Within r²SCAN ΔSCF, a lithium–calcium defect pair (Li_{i}–Ca_{Hf}) in m-hafnium oxide (charge -1, atom: Li with 5 O at 1.89 to 2.26 Å, 1 Ca at 2.33 Å and 1 Hf at 2.63 Å, part of the defect) (remark: such values missed their lab check, which had only other elements) is found to have a core-level Li 1s binding-energy shift (relative to Li on Hf's site at charge -3) of 0.94 eV, an initial-state part of the Li 1s shift (relative to Li on Hf's site at charge -3) of 1.54 eV and a final-state (screening) part of the Li 1s shift (relative to Li on Hf's site at charge -3) of -0.60 eV.

Within PBEsol, the band of the O-H stretch of weakly hydrogen-bonded OH bonded to Si (the higher in wavenumber of 2 such; 2 modes per cell) at the reacting site before the step O-H* + Ir(EtCp)(cod) → O-Ir(cod)* + EtCpH (cod = 1,5-cyclooctadiene) on (101) surface of α-cristobalite SiO2 with 4.9 Q³ silanols/nm² (1.6 nm² surface cell) is found to have a mean length of the stretching bonds of 0.979 Å.

Within BEEF-vdW on rescaled rev-vdW-DF2 geometries, inward diffusion of C at the stepped Rh(211) surface (1.4 C atoms/nm², from its most stable site on the surface to that up to 2.15 Å deep) (remark: the same calculation in rev-vdW-DF2 missed its lab check) is found to have an overall barrier (without zero-point energy) of 1.38 eV.

The ligand transfer F* + AlCl(CH3)2 → Cl* + AlF(CH3)2, which hands Cl to the added Zr atom (originally bonded to 6 F; already with 1 Cl in place of as many F) on β-ZrF4(100) with one added ZrF4 unit (1.54 nm² cell) was studied in r²SCAN+rVV10, where its Bader charge of the reacting Zr atom at the transition state equals 2.76 e, its Bader charge of the reacting F atom at the transition state equals -0.71 e, its Bader charge of the reacting Al atom at the transition state equals 2.37 e and its Bader charge of the reacting Cl atom at the transition state equals -0.65 e.

Within r2SCAN, a perfect crystal of hcp Ru (pulled normal to (11-21) at 0 K with the lateral lattice held and no shear, in its smallest cell, which allows no slip) is found to have a mean lateral stress (at the highest normal stress, tension positive) of 26.3 GPa.

Within HSE06 ΔSCF on r²SCAN+rVV10 geometries, a surface Si atom (bonded to H and 2 Si, and to Br of the adsorbate; 0.6 Å above the adsorbate-free surface's top heavy atom) beside reacted Br2 (split into 2 × Br (on Si)) on H–Si(111) (one Si–H bond per top-layer atom) (surface coverage 0.87 nm⁻²) (remark: its lab check passed, but had no case like this; other products may be lower) is found to have a core-level Si 2p3/2 binding energy (from the vacuum level of the adsorbate-free surface, calibrated to one measured line) of 104.98 eV and a core-level Si 2p3/2 binding-energy shift (relative to the substrate's own line) of 0.92 eV.

A Co atom (bonded to 5 C, and to Si of the surface; one of 2 alike) of intact adsorbed dicobalt hexacarbonyl tert-butylacetylene on clean (001) face of TiSi2 in the C54 structure (surface coverage 0.64 nm⁻²) was studied in PBEsol ΔSCF on r²SCAN+rVV10 geometries (remark: not checked against measurements; the thin slab distorts; the surface is metastable, as it has a lower form; partly dissociated, with a bond stretched by over 18%; less sure for a transition metal in a compound), where its core-level Co 2p3/2 binding-energy shift (relative to Co bonded to 5 C and Co in gaseous CCTBA, after adding the adsorbate-free surface's work function) equals -3.74 eV.

Within LDA, polar o-HfO2 with 12.5% of the cations replaced by Al and 3.12% of the O sites left vacant as compensation ((001) film, -2% biaxial strain, Hf28Al4O62 SQS cell, homogeneous polarization switching via Pbcm with O crossing the cation planes) (remark: the same calculation in r2SCAN+rVV10 missed its lab check; a more distorted form of the stress-free polar phase is lower; real films switch at far lower fields) is found to have an intrinsic coercive field from the path's steepest slope (forward) of 17.2 MV/cm and an intrinsic coercive field from the path's steepest slope (backward) of 18.5 MV/cm.

the reaction Ir(MeCp)(chd)* → Ir(cyclo[CH2CHCHCHCHCH])(MeCp)* + H* on Ir(111) precovered with 5.6 CO per nm² (1.61 nm² cell, chd: 1,3-cyclohexadiene) was studied in optB88-vdW//rev-vdW-DF2 (remark: the same calculation in rev-vdW-DF2 missed its lab check on clean surfaces' barriers; includes a transfer of charge that depends on the cell, and is probably overstated), where its activation barrier from the adsorbed reactant equals 0.16 eV.

Within r²SCAN on rescaled PBEsol geometries, an unsupported 2.38-nm-thick nanosheet with (0001) faces, made of cobalt (space group P63/mmc) (12-monolayer film, J ∥ [11-20], 300 K) (remark: not checked against measurements) is found to have a ballistic conductance per width of 31.6 G₀/nm, a ballistic conductance per cross-sectional area of 1.02 ×10¹⁵ S/m², a ratio to the bulk's ballistic conductance per area of 0.962, a ratio to the bulk's conductivity (at the same constant relaxation time) of 1.02 and a share of the ballistic conductance in the majority spin channel of 55 %.

Within r²SCAN ΔSCF on r²SCAN+rVV10 geometries, a Zr atom (in C12H33N4Zr; bonded to 4 N, and to O of the surface) of reacted Zr(NEtMe)4 (turned into C12H33N4Zr (with H from the slab, on O)) on amorphous Al2O3 with 7.2 OH per nm² (coverage 0.45 per nm²) (remark: its lab check passed, but had no case like this; one small patch, and a learned potential made the glass; the surface is metastable, as it has a lower form; its calibration, in a metal, may not carry over; other products may be lower; less sure for a transition metal in a compound) is found to have a core-level Zr 3d5/2 binding energy (from the vacuum level of the adsorbate-free surface, calibrated to one measured line) of 185.76 eV.

Within r2SCAN, a Ga atom (bonded to 4 O; 3.66 Å from the defect) at an O vacancy (charge +2; the missing O was bonded to 1 In and 2 Ga; nearest metals Ga at 2.1 Å, Ga at 2.2 Å, In at 2.3 Å, Ga at 3.2 Å and In at 3.5 Å) in amorphous In-Ga-O with In:Ga = 2:1 (remark: such values missed their lab check; a learned potential made the glass) is found to have a quadrupole coupling C_Q of ⁷¹Ga of -21.8 MHz and a field-gradient asymmetry η of 0.79.

hydroxylated m-ZrO2(001) [7.5 bridging OH nm⁻², 3.7 OH nm⁻² → Cl] (1.07 nm² supercell) was studied in r²SCAN+rVV10, where its mean Bader charge before the modification (surface Zr bonded to 1 Cl of the added atoms) equals 2.66 e, its mean Bader charge after the modification (surface Zr bonded to 1 Cl of the added atoms) equals 2.64 e, its mean length of the intact back bonds to O before the modification (surface Zr bonded to 1 Cl of the added atoms) equals 2.127 Å and its mean length of the intact back bonds to O after the modification (surface Zr bonded to 1 Cl of the added atoms) equals 2.123 Å.